Computed values

When Fe₃Co₂Ir₃ (P4/mmm, no. 123) (transition: Curie) is calculated with r2SCAN linear response, the mean-field Curie temperature by linear response is 2647 K and the Curie-Weiss temperature by linear response is 1919 K.

We ran r2SCAN linear response on L10 FePd (P4/mmm) (transition: Curie) and found that its mean-field Curie temperature by linear response is 1246 K, its Curie-Weiss temperature by linear response is 1246 K, its magnon bandwidth by linear response is 319 meV and its spin-wave stiffness by linear response is 490 meV Å².

We ran r2SCAN linear response on CoNi₄ (I4/m, no. 87) (transition: Curie) and found that its mean-field Curie temperature by linear response is 1529 K, its Curie-Weiss temperature by linear response is 1529 K and its magnon bandwidth by linear response is 218 meV.